CuGaO8W2 in P2 (+1.5% biaxial strain in the (100) plane) was studied in PBEsol0, where its calculated energy gap equals 2.09 eV.
Within DFT-LDA, ScInN2 in Pna21 is found to have an energy relative to the R-3m phase of 67.33 meV atom⁻¹.
Within PET-MAD-S 1.6 (machine-learned potential), MgO5SiSn in Amm2 is found to have a volume per atom of 11.1 A^3/atom.
Within PBE+D3(BJ), TaWS2Se2 in P3m1 is found to have a volume per atom of 19.3 A^3/atom.